Simulation summary

| Formula | Case | Functional | Remark | NQCC C_Q for ¹⁷O [MHz] |
|---|---|---|---|---|
| underdense amorphous InGaZnO<sub>4</sub> of density 4.75 g/cm³ | O atom (bonded to 2 In and 1 Ga; 3.24 Å from the defect) at interstitial H (charge -1; as a hydroxyl; nearest metals Zn at 2.3 Å, Ga at 2.3 Å, In at 2.6 Å, In at 2.8 Å and In at 2.8 Å) | LAK on r2SCAN geometries | such values missed their lab check; a learned potential made the glass; it may ionize in a larger cell; metals trap two of the electrons, and in HSE06 such forms are almost never as stable as charge +1; includes a lasting rearrangement of the glass | 4.36 |